Task: estimate the LDA (VWN) result for PtGaNb3Ta3 (R3) (superlattice, 1/1 stacking).
Answer: DOS within ~0.4 eV of EF 1.148 states/eV per atom

Task: estimate the r²SCAN result for Al2GaInSb2As2 (P2) (superlattice, 1/1 stacking).
Answer: DOS within ~0.4 eV of EF 0.334 states/eV per atom

Task: estimate the r²SCAN result for VO2(R).
Answer: DOS within ~0.4 eV of EF 0.463 states/eV per atom, spin polarization near the Fermi level 99.58 % and largest single-site spin moment (m_max) 0.959 μB

Q: What does r²SCAN give for FeMoV3Ti3 (R-3) (superlattice, 2/2 stacking)?
A: The DOS within ~0.4 eV of EF is 1.132 states/eV per atom.

Q: What does optB86b-vdW give for BaNi2Ga (R-3m)?
A: The DOS within ~0.4 eV of EF is 0.697 states/eV per atom.

Q: What does r²SCAN give for RhIrGe2 (Pmc2_1) (superlattice, 1/1 stacking)?
A: The DOS within ~0.4 eV of EF is 0.465 states/eV per atom.

Task: estimate the LDA result for Ir2CaSr (Pmc2_1).
Answer: DOS within ~0.4 eV of EF 0.559 states/eV per atom

Task: estimate the vdW-DF result for orthorhombic Cu2GeSe3.
Answer: DOS within ~0.4 eV of EF 0.198 states/eV per atom

Task: estimate the r²SCAN result for V2HfAs (Cmcm).
Answer: DOS within ~0.4 eV of EF 0.558 states/eV per atom

Q: What does GGA-PBEsol give for NiCo2Zr2 (Immm)?
A: The DOS within ~0.4 eV of EF is 1.150 states/eV per atom.

Q: What does HSE give for In4SeS (Amm2)?
A: The DOS within ~0.4 eV of EF is 0.203 states/eV per atom.

Task: estimate the GGA-PBEsol result for WMoB (P4/nbm) (superlattice, 2/2 stacking).
Answer: DOS within ~0.4 eV of EF 0.585 states/eV per atom, isotropic shear modulus μ (Hill approximation) 160.7 GPa, Hill-averaged Young's modulus 414.6 GPa, ν_VRH 0.290, isotropic aggregate VP 6.378 km s⁻¹ and transverse acoustic velocity vT in polycrystalline form 3.467 km s⁻¹

Task: estimate the GGA-PBEsol result for HgCdAs2P2 (C222) (superlattice, 2/2 stacking).
Answer: DOS within ~0.4 eV of EF 0.080 states/eV per atom

Task: estimate the WC result for In2Rh (P4/mmm).
Answer: DOS within ~0.4 eV of EF 0.500 states/eV per atom

Q: What does HSE give for PdNbTa (P4/mbm) (superlattice, 1/1 stacking)?
A: The DOS within ~0.4 eV of EF is 0.686 states/eV per atom.

Task: estimate the r²SCAN result for CaNiPdGeSi (Pma2) (2 + 2 superlattice).
Answer: DOS within ~0.4 eV of EF 0.482 states/eV per atom

Task: estimate the GGA-PBEsol result for hexagonal close-packed Lu.
Answer: DOS within ~0.4 eV of EF 1.469 states/eV per atom

Task: estimate the OFR2 result for Ta3Ru (Cmcm).
Answer: DOS within ~0.4 eV of EF 0.578 states/eV per atom

Task: estimate the HSE result for Zn2Ag4Ba2SiGe (Pmn2_1) (superlattice, 2/2 stacking).
Answer: DOS within ~0.4 eV of EF 0.293 states/eV per atom

Q: What does optB88-vdW give for MnVTa2 (P4/mmm)?
A: The DOS within ~0.4 eV of EF is 0.906 states/eV per atom.

Q: What does GGA-PBEsol give for Ni2CoFe (Pmm2)?
A: The DOS within ~0.4 eV of EF is 0.857 states/eV per atom, the spin polarization near the Fermi level is -45.55 % and the largest single-site spin moment (m_max) is 2.730 μB.

Q: What does GFN1-xTB (tight binding) give for W2Ti2S5Se3 (Cm)?
A: The DOS within ~0.4 eV of EF is 0.678 states/eV per atom.

Task: estimate the r²SCAN result for rock-salt HgSe (Fm-3m).
Answer: DOS within ~0.4 eV of EF 0.445 states/eV per atom

Q: What does GGA-PBEsol give for PtPdZrGe2 (I-4m2)?
A: The DOS within ~0.4 eV of EF is 0.576 states/eV per atom.